DFT-HSE06 predicts that interstitial Cu in BiSbTe3 in P2/m (an ordered alloy) (remark: a lower state may be missing; this method missed its lab check) has a most positive stable charge state of 1 e and a lowest charge state that is stable of 0.00 e.
DFT-HSE06 gives N on Se's site in orthorhombic Sb2Se3 in Pnma (on the 4c site with 3 Sb neighbours at a mean 2.87 Å) (remark: a charge may not be stable; a further charge may be stable; not checked against measurements) a most positive stable charge state of 4 e.
DFT-HSE06 gives Na at the Ge position in zinc-blende Ge<sub>0.5</sub>Si<sub>0.5</sub> a most positive stable charge state of 1 e.
DD-RSH-CAM predicts that Ge at the In position in ordered In<sub>0.25</sub>Al<sub>0.75</sub>As in P-43m, cubic (ordered phase of the alloy) (remark: a lower state may be missing; a further charge may be stable; this method missed its lab check) has a most positive stable charge state of 1 e.
DFT-HSE06 predicts that Bi on Ga's site in luzonite Ga3AlAs4 in P-43m (an ordered alloy) has a most positive stable charge state of 2 e and a lowest charge state that is stable of 0.00 e.
DD-RSH-CAM gives La at the C position in silicon carbodiimide nitride (Si<sub>2</sub>CN<sub>4</sub>) in Aea2, orthorhombic (remark: a further charge may be stable; this method missed its lab check) a most positive stable charge state of 3 e.
DD-RSH-CAM predicts that Fe at the Al position in CuAu-ordered Ga<sub>0.5</sub>Al<sub>0.5</sub>As in P-4m2, tetragonal (ordered phase of the alloy) (remark: this method missed its lab check) has a most positive stable charge state of 0.00 e and a lowest charge state that is stable of -1 e.
DD-RSH-CAM predicts that Ga at the Mg position in ordered Mg<sub>0.125</sub>Zn<sub>0.875</sub>Se in F-43m, cubic (ordered phase of the alloy) (remark: a charge may not be stable; a further charge may be stable; this method missed its lab check) has a most positive stable charge state of 1 e and a lowest charge state that is stable of -1 e.